compound, system, method, remark, total spin population on the F atoms [electrons], total spin population on the Ge atoms [electrons]
diamond-cubic germanium, "single vacancy next to a F interstitial (V_Ge–F_i), at the measured lattice, charge 0, spin 1/2, about Cs symmetry", DD-PBE0 on HSE06 geometries, sensitive to the k-mesh, 0.04, 0.96